Calculated properties

rev-vdW-DF2//r²SCAN+rVV10 gives (1-ethyl-1,4-cyclohexadiene)(ethylbenzene)ruthenium adsorbed on TiN(111), with a full layer of O in the places of the next N, and H on one O in three (0.93 nm² cell) (remark: not checked against measurements; crowded by its periodic images) a molecular adsorption energy (negative if bound) of -1.22 eV.
optB88-vdW//r²SCAN+rVV10 gives tricarbonyl(trimethylenemethane)ruthenium adsorbed on a full inhibitor layer of phenylphosphonic acid (bound by PhPO3H2 + OH* → PC6H6O3* + H2O; 3.4 per nm²), less one molecule per cell, on amorphous SiO2 with 4.1×10¹⁴ OH/cm² (1.45 nm² supercell) (remark: not checked against measurements; one patch of a glass that a learned potential made; the slab has a lower form) a molecular adsorption energy (negative if bound) of -1.04 eV.
optB88-vdW//r²SCAN+rVV10 predicts that dichlorodimethylsilane adsorbed on bare Cu(111) (0.88 nm² cell) (remark: not checked against measurements) has a molecular adsorption energy (negative if bound) of -0.52 eV.
r²SCAN+rVV10 gives tricarbonyl(trimethylenemethane)ruthenium adsorbed on a full inhibitor layer of phenylphosphonic acid (bound by PhPO3H2 → PC6H6O3* + ½ H2; 1.9 per nm²) on bare (0001) face of ruthenium (1.57 nm² supercell) (remark: not checked against measurements) a molecular adsorption energy (negative if bound) of -0.67 eV.